Crystal; Symmetry; System; Theory; Calculated E_gap [eV]; experiment
Mg3Zn3S2Se4; Cm; -; r2SCAN; 2.57; -
ordered Hf0.5Zr0.5S2; P2/m; -; rVV10; 0.82; -
FeAl2; Fmmm; -; HISS; 0.00; -
Li2ThSnSe4; P2/m; -3% biaxial strain in the (001) plane, other dimensions held; SCAN; 0.79; -
Nb2Pt; I4/mcm; +0.8% biaxial strain in the (001) plane; HSE06; 0.00; unstrained Nb2Pt (P42/mnm): band gap = 0 eV (a metal, no gap)
BiTeF; R-3m; -; HSE06; 0.87; -
NiAs-type scandium monotelluride; P63/mmc; -2% biaxial strain in the (11-20) plane; TPSS; 0.00; -
Cs2NaNbSe4; I-42m; -; LDA; 1.66; -
Hf3Te2; I4/mmm; -; HSE12s; 0.00; -
Cs3H2Br; P-3m1; -; DD-RSH-CAM; 5.37; -
Ga6AsSb5; P3m1; -; HISS; 0.29; -
SrCaBiSbO6; R3; -; QSGW; 4.65; -
In2B5N6P; R3m; on the lattice of Ga2B5N6P; r2SCAN; 0.00; -
dialuminum triselenide (Al2Se3); Cc; -2% biaxial strain in the (001) plane; r²SCAN+rVV10; 2.57; unstrained Al2Se3 (α, monoclinic, Cc): band gap = 3.1 eV
LuBiV2O8; I-4m2; -; MVS; 2.65; -
Al3P2As; P3m1; -; WC; 1.22; -